First-principles data

At the derived from a search for surface states (r2SCAN+rVV10) level, AlSbTe (space group Pnma) (remark: may differ on a face or cut of like energy) shows a surface-to-bulk band gap ratio (semilocal DFT) of 42 %. At the derived from a search for surface states (r2SCAN) level, orthorhombic Mg₂CdO₃ (space group Cmc2₁) (remark: may differ on a face or cut of like energy) shows a surface-to-bulk band gap ratio (semilocal DFT) of 88 %.